Calculated properties

We ran PBEsol on As substituting for Si (4-fold site) in ZrCuSi2 (P4/nmm) (1 in 16) and found that its substitution energy is -0.5 eV. We ran PBE+D4 on a sulfur dopant on an iodine site (next to 2 Cd) in CdHgI4 (No. 115) (1/16 substitution) (remark: doubtful: it includes the strain energy of another functional's geometry) and found that its substitution energy is 1.9 eV. We ran PET-OMat-S (machine-learned potential) on In substituting for Zn in Ag2Zn (I4/mmm) (1 in 9) and found that its substitution energy is 0.3 eV. When a cadmium dopant on an aluminum site in silver aluminum sulfide (AgAlS2) (No. 156) (1/9 substitution) is calculated with r²SCAN+D3(BJ)-ATM, the substitution energy is 2.8 eV. We ran PBEsol on aluminum on a lattice site in face-centered cubic gold (1/27 substitution) and found that its substitution energy is -1.3 eV. We ran PBE on an antimony dopant on a niobium site in C2NbTa (No. 187) (1/8 substitution) and found that its substitution energy is 5.4 eV. We ran PBEsol on a molybdenum dopant on a hafnium site in HfW4Zr (No. 216) (1/4 substitution) (remark: doubtful: it includes the strain energy of another functional's geometry) and found that its substitution energy is 1.7 eV. We ran MACE-MPA-0+D3(BJ) (machine-learned potential) on a chlorine dopant on an oxygen site in cinnabar-type mercuric oxide ((0001)-oriented, in-plane biaxial strain of -0.75%, 1 of 12 sites doped) and found that its substitution energy is 0.6 eV.